HSE06 predicts that PbAg2GeO4 (I222) has a V/N of 15.0 Å³ per atom.

r2SCAN+rVV10 predicts that NiSeO3 (#62) (remark: not the ground state; doubtful) has an electron effective mass of 2.26 m_e.

PBEsol gives Pb7Bi2 (#162) (biaxial ε∥ = -0.8%, (0001) plane) a V/N of 29.9 Å³ per atom.

HSE06 predicts that MgRh4CoGa2 (#123) has a total magnetic moment per atom of 0.40 μ_B/atom.

r2SCAN predicts that TlSbF8 (#38) has a median optical transition energy of 10.55 eV.

PBEsol+SOC predicts that Mn4FeAl2O (#164) has a total magnetic moment per atom of 0.97 μ_B/atom.

PBEsol gives W3Si2 (#127) a V/N of 14.2 Å³ per atom.

r2SCAN0 gives HfO2 (P42/nmc) (+4.5% shear strain between [001] and [110]) a calculated energy band gap of 7.56 eV. Measurements on unstrained HfO2 (monoclinic, P21/c) find a band gap of 5.8 eV.

PET-OMat-S (machine-learned potential) predicts that D019 WIr3 (under +2.25% shear between [11-20] and [1-100]) has an elastic strain energy of 4.212 meV per atom and a τ of 4.336 GPa.

LDA gives Nb3B4 (#71) a DOS within ~0.2 eV of EF of 0.297 states/eV per atom.

r2SCAN gives Ca2Ni3As (#166) a V/N of 15.9 Å³ per atom.

PBEsol predicts that Ag2CuAu9 (#12) (remark: doubtful) has a DOS within ~0.4 eV of EF of 0.278 states/eV per atom.